* aluminum nitride, Ga-N pair (Ga_Al–Nᵢ), energetically preferred configuration in each charge state: DD-r2SCAN (remark: not checked against measurements) lowest principal value of the force dipole tensor at defect charge q = +1, Fermi level at the top of the valence band (positive when it dilates the crystal) 11.7 eV, median eigenvalue of P_ij for q = +1 and E_F = E_v (positive = lattice expansion) 15.7 eV, highest elastic dipole principal value for the defect with charge +1, Fermi level at the top of the valence band (expansion positive) 26.1 eV
* rutile tin dioxide [P4₂/mnm, No. 136], F-Zn pair (F_O–Zn_Sn), energetically preferred configuration in each charge state: HSEsol (remark: not checked against measurements) lowest principal value of the force dipole tensor at defect charge q = -1, Fermi level at the top of the valence band (positive when it dilates the crystal) -0.7 eV, median eigenvalue of P_ij for q = -1 and E_F = E_v (positive = lattice expansion) 0.6 eV, highest elastic dipole principal value for the defect with charge -1, Fermi level at the top of the valence band (expansion positive) 5.1 eV
* silicon, Bi-Se pair (Bi_Si–Se_Si), energetically preferred configuration in each charge state: hybrid DFT (HSE06) lowest principal value of the force dipole tensor at defect charge q = 0 (positive when it dilates the crystal) 8.2 eV, P_2 (q = 0), elastic dipole tensor eigenvalue with P_1 ≤ P_2 ≤ P_3 (positive for expansion) 8.2 eV, P_1 in the 0 charge state (elastic dipole principal values ordered P_1 ≥ P_2 ≥ P_3, positive for dilatation of the crystal) 15.1 eV
* monoclinic zirconia, La-Si pair (La_Zr–Si_Zr), energetically preferred configuration in each charge state: hybrid DFT (HSE06) (remark: not checked against measurements) lowest principal value of the force dipole tensor at defect charge q = -1, Fermi level at the top of the valence band (positive when it dilates the crystal) 0.0 eV, median eigenvalue of P_ij for q = -1 and E_F = E_v (positive = lattice expansion) 17.6 eV, highest elastic dipole principal value for the defect with charge -1, Fermi level at the top of the valence band (expansion positive) 21.3 eV
* disilicon dinitride oxide [Cmc2₁, No. 36], N-vacancy pair (N_O–v_O), energetically preferred configuration in each charge state: hybrid DFT (HSE06) (remark: not checked against measurements) lowest principal value of the force dipole tensor at defect charge q = +1, Fermi level at the top of the valence band (positive when it dilates the crystal) 5.2 eV, median eigenvalue of P_ij for q = +1 and E_F = E_v (positive = lattice expansion) 8.0 eV, highest elastic dipole principal value for the defect with charge +1, Fermi level at the top of the valence band (expansion positive) 9.1 eV
* cubic Sc2O3 [Ia-3], F on O's site next to a vacancy of O, in the lowest form on its migration path: hybrid DFT (HSE06) (remark: a rival form or path lies close; not checked against measurements) lowest principal value of the force dipole tensor at defect charge q = +1, Fermi level at the top of the valence band (positive when it dilates the crystal) -0.7 eV, median eigenvalue of P_ij for q = +1 and E_F = E_v (positive = lattice expansion) 1.2 eV, highest elastic dipole principal value for the defect with charge +1, Fermi level at the top of the valence band (expansion positive) 2.2 eV
* rhombohedral lanthanum aluminate [R-3c, No. 167], Fe interstitial (Feᵢ), in the most stable geometry along its diffusion pathway: DFT (PBEsol) (remark: rough, as the host's stress is far from linear; a rival form or path lies close; the supercell may bias an open shell's anisotropy; not checked against measurements) lowest principal value of the force dipole tensor at defect charge q = +3, Fermi level at the top of the valence band (positive when it dilates the crystal) 15.6 eV, median eigenvalue of P_ij for q = +3 and E_F = E_v (positive = lattice expansion) 19.2 eV, highest elastic dipole principal value for the defect with charge +3, Fermi level at the top of the valence band (expansion positive) 35.8 eV
* monoclinic hafnium oxide, Nb-H pair (Nb_Hf–Hᵢ), energetically preferred configuration in each charge state: DFT (r2SCAN) (remark: the supercell may bias an open shell's anisotropy; not checked against measurements) lowest principal value of the force dipole tensor at defect charge q = +1, Fermi level at the top of the valence band (positive when it dilates the crystal) -3.8 eV, median eigenvalue of P_ij for q = +1 and E_F = E_v (positive = lattice expansion) -1.9 eV, highest elastic dipole principal value for the defect with charge +1, Fermi level at the top of the valence band (expansion positive) 2.8 eV
* hexagonal lanthanum oxide, Hf-vacancy pair (Hf_La–v_O), energetically preferred configuration in each charge state: DFT (r2SCAN) (remark: the supercell may bias an open shell's anisotropy; not checked against measurements) lowest principal value of the force dipole tensor at defect charge q = +2, Fermi level at the top of the valence band (positive when it dilates the crystal) -14.0 eV, median eigenvalue of P_ij for q = +2 and E_F = E_v (positive = lattice expansion) -13.9 eV, highest elastic dipole principal value for the defect with charge +2, Fermi level at the top of the valence band (expansion positive) -0.9 eV
* alpha-quartz SiO2 [P3221], S on O's site next to interstitial F, in its lowest form at each charge: DD-r2SCAN (remark: not checked against measurements) lowest principal value of the force dipole tensor at defect charge q = +1, Fermi level at the top of the valence band (positive when it dilates the crystal) 2.0 eV, median eigenvalue of P_ij for q = +1 and E_F = E_v (positive = lattice expansion) 4.4 eV, highest elastic dipole principal value for the defect with charge +1, Fermi level at the top of the valence band (expansion positive) 10.4 eV
* gallium arsenide, Mg-Sn pair (Mg_Ga–Sn_Ga), energetically preferred configuration in each charge state: DD-r2SCAN lowest principal value of the force dipole tensor at defect charge q = 0 (positive when it dilates the crystal) 8.2 eV, P_2 (q = 0), elastic dipole tensor eigenvalue with P_1 ≤ P_2 ≤ P_3 (positive for expansion) 8.6 eV, P_1 in the 0 charge state (elastic dipole principal values ordered P_1 ≥ P_2 ≥ P_3, positive for dilatation of the crystal) 8.7 eV
* HfZrO4 [Pc], Ta on Hf's site next to a vacancy of Hf, an ordered alloy, in its lowest form at each charge: hybrid DFT (HSE06) (remark: not checked against measurements) lowest principal value of the force dipole tensor at defect charge q = -3, Fermi level at the top of the valence band (positive when it dilates the crystal) 0.8 eV, median eigenvalue of P_ij for q = -3 and E_F = E_v (positive = lattice expansion) 8.3 eV, highest elastic dipole principal value for the defect with charge -3, Fermi level at the top of the valence band (expansion positive) 11.3 eV